Computed values

Ta4NbC5 (P63/mmc)
functional: r2SCAN
total magnetic moment per atom: 0.00 μB per atom

LaN$_{5}$NbTi$_{3}$ (No. 59)
functional: r2SCAN
total magnetic moment per atom: 0.00 μB per atom

InKTe$_{2}$ (No. 122)
functional: r2SCAN+rVV10
total magnetic moment per atom: 0.00 μB per atom

O$_{10}$Si$_{2}$SnSr$_{2}$Zr (No. 2)
functional: r2SCAN
total magnetic moment per atom: 0.00 μB per atom

Al$_{2}$GeSe$_{2}$ (No. 164)
functional: HSE06+D3
total magnetic moment per atom: 0.00 μB per atom

Cu$_{5}$Pt$_{4}$ (No. 139)
functional: r2SCAN
total magnetic moment per atom: 0.00 μB per atom

Mg8Cu9Be4 (P1)
functional: PBEsol
total magnetic moment per atom: 0.00 μB per atom

As$_{6}$BeSi$_{3}$Zn$_{2}$ (No. 33)
functional: r2SCAN
total magnetic moment per atom: 0.00 μB per atom

ThRuAlH2 (P63/mmc)
functional: r2SCAN
total magnetic moment per atom: 0.00 μB per atom

Rb2TeO4 (C2/m)
functional: r2SCAN
total magnetic moment per atom: 0.00 μB per atom

Bi$_{11}$La$_{16}$RuTe$_{4}$ (No. 139)
functional: r2SCAN+rVV10
remark: the magnetic order is undecided
total magnetic moment per atom: 0.03 μB per atom

HfMg$_{2}$O$_{6}$Ti (No. 73)
functional: r2SCAN+U
total magnetic moment per atom: 0.00 μB per atom

IrCu (P4/nmm)
functional: r2SCAN
total magnetic moment per atom: 0.00 μB per atom

AlFeN$_{2}$ (No. 33)
functional: r2SCAN
total magnetic moment per atom: 0.00 μB per atom

Ag$_{2}$Ru$_{3}$Zr$_{4}$ (No. 139)
functional: r2SCAN
total magnetic moment per atom: 0.00 μB per atom

Mg$_{2}$Ni$_{3}$O$_{6}$ (No. 12)
functional: HSE06
remark: the magnetic order is undecided
total magnetic moment per atom: 0.00 μB per atom